Calculations on barium bismuth oxide (Ba$_5$Bi$_3$O$_{11}$) (Amm2) with r²SCAN yield a g(E$_F$) of 0.027 per eV per atom.